DFT results

At the r²SCAN+rVV10 level, Bi2AsS2 (No. 12) shows a phonon thermal conductivity κ_ph in the direction where it is highest, from the Boltzmann equation with r2SCAN at 300 K of 3.49 W/m-K.
At the r²SCAN+rVV10 level, Bi2SeS2 (Pnma) shows a total magnetic moment per atom of 0.00 μB/atom.